First-principles data

optB86b-vdW predicts that Pb substituting for In in Li2InAlSe4 in I-42m (1 in 4) (remark: doubtful: it includes the strain energy of another functional's geometry) has a substitution energy of 1.04 eV. DFT-HSE06 predicts that neutral Br on the Cl site in Cs₄Cl₃Br in #221 (32-atom simulation cell, with respect to the elemental phases) (remark: doubtful: it includes the strain energy of another functional's geometry) has a formation energy of 0.23 eV. DFT-PBEsol gives a neutral Nb vacancy (next to 12 Nb and 2 V) in Nb7V in I4/mmm (32-atom cell) a density of states within about 0.4 eV of the Fermi level of 1.374 states/eV per atom. AM05 predicts that FeMnPtPd₂Ni₃ in #6 has a magnetic moment of 1.19 μB per atom.